Task: estimate the DFT-r2SCAN result for Ca3Ag2Au in P4/mmm.
Answer: principal component of the electric field gradient at the gold site -0.37 ×10²¹ V/m², quadrupole asymmetry parameter for gold 0.00, Au NQCC (absolute value) 4.89 MHz and highest ν_NQR(Au) 2.44 MHz

Q: What does DFT-r2SCAN give for Sr2PtSn2 in C2/m?
A: The principal component of the electric field gradient at the platinum site is 14.7 ×10²¹ V/m² and the quadrupole asymmetry parameter for platinum is 0.19.

Q: What does DFT-r2SCAN give for SmOsSi3 in I4mm?
A: The principal component of the electric field gradient at the osmium site is -6.76 ×10²¹ V/m², the quadrupole asymmetry parameter for osmium is 0.00, the Os NQCC (absolute value) is 141 MHz and the highest ν_NQR(Os) is 70.3 MHz.

Q: What does DFT-r2SCAN give for PdPtAgAl in P4mm?
A: The principal component of the electric field gradient at the platinum site is 11.0 ×10²¹ V/m² and the quadrupole asymmetry parameter for platinum is 0.00.

Q: What does DFT-r2SCAN give for Ca2Pd3AuSi4 in P-4m2?
A: The principal component of the electric field gradient at the gold site is 0.53 ×10²¹ V/m² and the quadrupole asymmetry parameter for gold is 0.00.

Q: What does DFT-r2SCAN give for La2Ir3Ga in R-3m?
A: The principal component of the electric field gradient at the iridium site is 26.8 ×10²¹ V/m² and the quadrupole asymmetry parameter for iridium is 0.66.

Task: estimate the DFT-r2SCAN result for La6RuIrAu2 in P21/c.
Answer: principal component of the electric field gradient at the iridium site 10.2 ×10²¹ V/m² and quadrupole asymmetry parameter for iridium 0.59

Q: What does DFT-r2SCAN give for IrBiSb in P21/c?
A: The principal component of the electric field gradient at the iridium site is 11.8 ×10²¹ V/m², the quadrupole asymmetry parameter for iridium is 0.47, the Ir NQCC (absolute value) is 232 MHz and the highest ν_NQR(Ir) is 120 MHz.